Zn2ZrTiO6 in C2/m, -1% biaxial strain in the (001) plane by PBE -> direction-averaged hole mass m_h (harmonic mean) 0.910 m_e, total energy per atom referenced to zero strain 1.759 meV atom⁻¹, mean biaxial stress (tension positive) -2.213 GPa
SnGeC2 in No. 8 by optB88-vdW -> direction-averaged hole mass m_h (harmonic mean) 0.372 m_e
InAlO3 in No. 12, +1.5% uniaxial strain along [001] by WC (remark: doubtful) -> direction-averaged hole mass m_h (harmonic mean) 3.663 m_e
Cs2CdZnO3 in No. 7 by PBEsol -> direction-averaged hole mass m_h (harmonic mean) 1.686 m_e
Ti2Pt2SiGe in P-4m2 by PBEsol -> direction-averaged hole mass m_h (harmonic mean) 0.698 m_e, VRH shear modulus G 68.93 GPa, polycrystalline Young's modulus (Hill) 182.6 GPa, second-order elastic constant C11 279.3 GPa, second-order elastic constant C12 98.06 GPa
Cd2TiSnO6 in No. 146 by mBJ -> direction-averaged hole mass m_h (harmonic mean) 1.566 m_e
K2SnGeI6 in No. 6 by r2SCAN (remark: doubtful) -> direction-averaged hole mass m_h (harmonic mean) 0.885 m_e
Ge5Si in No. 44 by LDA -> direction-averaged hole mass m_h (harmonic mean) 0.093 m_e
WSO6 in No. 99 by LAK (remark: doubtful) -> direction-averaged hole mass m_h (harmonic mean) 1.493 m_e
Ba2SrTi3O9 in No. 6 by r2SCAN (remark: doubtful) -> direction-averaged hole mass m_h (harmonic mean) 1.383 m_e
Mg4Bi2BrCl in No. 10 by PBE (remark: doubtful: the cells may differ in a second way, such as a distortion that only some of them made, so their differences needn't come from the stated change) -> direction-averaged hole mass m_h (harmonic mean) 0.111 m_e, VRH shear modulus G 9.16 GPa, polycrystalline Young's modulus (Hill) 25.08 GPa
cubic HfO2 in Fm-3m by LDA -> direction-averaged hole mass m_h (harmonic mean) 0.712 m_e
Ba2BiTaO6 in No. 25, +3% uniaxial strain along [001] by GLLB-SC (remark: doubtful) -> direction-averaged hole mass m_h (harmonic mean) 1.292 m_e
SnSi4C5 in R3m, +0.8% uniaxial strain along [0001] by GFN1-xTB (tight binding) -> direction-averaged hole mass m_h (harmonic mean) 1.141 m_e, total energy per atom referenced to zero strain 0.913 meV atom⁻¹, applied uniaxial stress (σ > 0 for tension) 3.137 GPa
GeSiO4 in No. 216 by BLYP (remark: doubtful) -> direction-averaged hole mass m_h (harmonic mean) 1.768 m_e
Zn4TeSe3 in No. 215, at 8 GPa by LDA -> direction-averaged hole mass m_h (harmonic mean) 0.198 m_e
LaN3O6 in No. 160, -3.6% biaxial strain in the (0001) plane by PBEsol (remark: doubtful) -> direction-averaged hole mass m_h (harmonic mean) 2.176 m_e
ScIn2AlO6 in No. 187, on the lattice of ScGa2AlO6 by PBE (remark: doubtful) -> direction-averaged hole mass m_h (harmonic mean) 2.494 m_e
Ge4SSe2Te in No. 6, +1% uniaxial strain along [010] by rev-vdW-DF2 -> direction-averaged hole mass m_h (harmonic mean) 0.652 m_e, total energy per atom referenced to zero strain 0.381 meV atom⁻¹, applied uniaxial stress (σ > 0 for tension) 0.507 GPa
W2Mo2SeTe7 in P3m1, -3% biaxial strain in the (0001) plane, other dimensions held by optB88-vdW -> direction-averaged hole mass m_h (harmonic mean) 0.738 m_e, total energy per atom referenced to zero strain 25.12 meV atom⁻¹, mean biaxial stress (tension positive) -5.399 GPa
lithium metatantalate (LiTaO3) in No. 167, +3% biaxial strain in the (0001) plane by PBEsol -> direction-averaged hole mass m_h (harmonic mean) 1.904 m_e, mean biaxial stress (tension positive) 7.366 GPa
YGaInN3 in No. 156, on the lattice of YScInN3 by PBE -> direction-averaged hole mass m_h (harmonic mean) 0.654 m_e
β-NaFeO2-type zinc germanium dinitride, +3% biaxial strain in the (001) plane by PBE -> direction-averaged hole mass m_h (harmonic mean) 0.381 m_e
Sn3SiS8 in P-3m1 by LDA (VWN) -> direction-averaged hole mass m_h (harmonic mean) 1.000 m_e